Calculations on the band of the umbrella of CH3 bonded to O (3 modes per cell) at the reacting site after the step O-H* + Si(nPr)(OMe)3 → O-Si(OMe)3* + C3H8 on OH-terminated α-cristobalite SiO2(101) with 4.9 single Si-OH groups per nm² (in-plane cell area of 1.6 nm²) with DFT-PBEsol (remark: not checked against measurements; the product may have lower forms) yield an absolute IR intensity A per cell (E-field perpendicular to the surface) of 6.7 km/mol.